Simulation summary

We ran r2SCAN on InGaAsSb in Ima2 and found that its energy relative to the ordered Pmm2 structure is 1.736 meV/atom.